Computed values

r²SCAN gives the point defect Rhᵢ in gallium monoarsenide (in the q = -1 charge state) (remark: such values missed their lab check, which had only other elements; one k-point can split like atoms by about 0.3 eV) a Ga 2p binding-energy shift from the defect-free crystal in the initial-state approximation (average of 3 atoms 2.5 Å from the defect center) of -0.59 eV, a Ga 2p binding-energy shift from the defect-free crystal in the initial-state approximation (average of 3 atoms 3.3 Å from the defect center) of -0.34 eV and a defect-induced change in the 2p binding energy of one gallium atom 4.2 Å from the center of the defect (initial-state model, relative to the perfect crystal) of -0.20 eV.
r²SCAN gives the (Li_Ga + V_O) complex in β-gallium sesquioxide in C2/m (defect charge 0, 3-fold O site (O–Ga 1.84–1.94 Å) and 4-fold Ga site (Ga–O 1.84–1.87 Å)) (remark: such values missed their lab check, which had only other elements) an average initial-state Ga 2p core-level shift (CLS, binding-energy scale) from pristine bulk for 2 atoms in the shell 3.0 Å from the defect center, lower in value of the shell's 2 environments of -0.40 eV and an initial-state Ga 2p core-level binding energy shift relative to the pristine crystal, averaged over 2 atoms at 3.0 Å from the defect center (higher value of 2 inequivalent site types at that distance) of 0.72 eV.